First-principles data

amorphous SiO₂ surface model (OH coverage = 4.1 nm⁻²), band of the symmetric C-H stretch of CH3 bonded to C (one mode per cell) at the reacting site after the step O-H* + O-Si(nPr)Cl2* → (O)2Si(nPr)Cl* + HCl (earlier: Si(nPr)Cl3 binds at O-H and loses Cl as HCl), slab model with a cell area of 1.5 nm²
functional: r2SCAN+rVV10
remark: one small patch, and a learned potential made the glass; the product may have lower forms
avg. bond length (stretching bonds): 1.093 Å
Cartesian interatomic force constant along the bond: 29.7 eV/Å²